Computed values

## intermetallic YAu2SnAl (P4/nmm)
SevenNet-l3i5 (machine-learned potential) results
min. optical phonon freq. at Γ (imag. as negative): 27.66 1/cm

## aluminum sulfide Al3S2 (R-3m)
BEEF-vdW results
min. optical phonon freq. at Γ (imag. as negative): 34.90 1/cm

## Cu2ZnGeS2Te2 (C2)
PBEsol results
min. optical phonon freq. at Γ (imag. as negative): 62.13 1/cm

## NaCu3ZrSe2S2 (Cmm2)
PET-MAD-S 1.6+D3(BJ) (machine-learned potential) results
min. optical phonon freq. at Γ (imag. as negative): 62.18 1/cm

## Cu6AuSn (P-6m2)
SevenNet-l3i5 (machine-learned potential) results
min. optical phonon freq. at Γ (imag. as negative): 62.79 1/cm

## LaNi2GeSb (P4/nmm)
PET-OMat-S (machine-learned potential) results
min. optical phonon freq. at Γ (imag. as negative): 37.79 1/cm

## magnesium titanium carbide MgTi2C (R-3m)
PBEsol results
min. optical phonon freq. at Γ (imag. as negative): 118.8 1/cm

## CsGeBiBr6 (P312)
HSE06 results
min. optical phonon freq. at Γ (imag. as negative): -40.47 1/cm

## intermetallic Y2TaNbSn2 (P-4m2)
PBEsol results
min. optical phonon freq. at Γ (imag. as negative): 81.80 1/cm

## ZnIn2 (Fm-3m)
PET-OMat-S (machine-learned potential) results
min. optical phonon freq. at Γ (imag. as negative): 93.90 1/cm

## lead lanthanum tantalum oxide Pb2LaTaO6 (C2/m)
MACE-MPA-0 (machine-learned potential) results
min. optical phonon freq. at Γ (imag. as negative): -47.11 1/cm

## C7H5F2NO (P21), at p = 6 GPa
rVV10 results
min. optical phonon freq. at Γ (imag. as negative): 82.84 1/cm

## TiS2, sheet
SevenNet-l3i5 (machine-learned potential) results
min. optical phonon freq. at Γ (imag. as negative): 150.9 1/cm

## magnesium zinc mercury telluride MgZnHg4Te6 (Cm)
PET-OMat-S+D3(BJ) (machine-learned potential) results
min. optical phonon freq. at Γ (imag. as negative): 18.95 1/cm

## sodium aluminum silicide NaAlSi (P4/nmm), under biaxial strain of +1% in the (001) plane
PBEsol results
min. optical phonon freq. at Γ (imag. as negative): 104.1 1/cm

## MgY2Pd3 (P4/mmm)
PET-OMat-S (machine-learned potential) results
min. optical phonon freq. at Γ (imag. as negative): 65.53 1/cm